Calculated properties

| formula | space group | case | method | remark | result |
|---|---|---|---|---|---|
| trigonal YSc₃C₂S₂ | P3m1 | As atom occupying a S lattice site (AsS) (next to 3 Sc and 3 Y), x_As = 12.5% | DFT (r2SCAN) | - | unit-cell parameter a 3.518 Å; c-axis length 12.26 Å; average distance from the dopant site to its 6 nearest neighbors 2.772 Å; atomic volume change ΔΩ/Ω0 0.791 % |
| rhombohedral Al | R3̄m | (101̄1) facet, film 12.2 angstroms in thickness | HISS | - | electronic density of states near the Fermi level (within about 0.2 eV) 0.369 states/eV per atom |
| monoclinic Ga₄Al₂As₃P₃ | C2 | - | PET-OMAD-S (machine-learned potential) | - | G_Hill 40.07 GPa; E_Hill 101.5 GPa; largest normal-mode wavenumber at the simulation cell's Brillouin-zone center 420.8 cm^-1; mixing enthalpy with respect to I4̄m2 Ga₂AlP₃ and I4̄m2 Ga₂AlAs₃ 2.460 meV/atom; Poisson's ratio (Voigt–Reuss–Hill average) 0.267; empirical-model Hv 6.051 GPa |
| ZnGa₂O₄ spinel | - | Rh atom occupying a Zn lattice site (RhZn), on 1 of 4 sublattice sites | DFT (PBEsol) | - | substitution energy 4.65 eV |
| monoclinic intermetallic TaNb₆Mo₂ | C2/m | (100) facet, film 9.7 angstroms in thickness | HSEsol | - | electronic density of states near the Fermi level (within about 0.2 eV) 0.715 states/eV per atom |
| rhombohedral LuAlB₂O₆ | R3̄ | Sn atom occupying an Al lattice site (SnAl), on 1 of 4 sublattice sites | DFT (r2SCAN) | - | unit-cell parameter a 4.731 Å; c-axis length 15.41 Å; average distance from the dopant site to its 6 nearest neighbors 2.178 Å; atomic volume change ΔΩ/Ω0 5.057 % |
| hexagonal cesium molybdenum sulfide CsMo₃S₃ | P6₃/m | Ti atom occupying a Mo lattice site (TiMo), on 1 of 12 sublattice sites | PET-OMat-S+D3(BJ) (machine-learned potential) | - | substitution energy -0.72 eV |
| orthorhombic scandium zinc nitride Sc₂ZnN | Cmcm | - | GAM | doubtful: it includes the strain energy of another functional's geometry | formation energy from the elements -0.69 eV atom⁻¹ |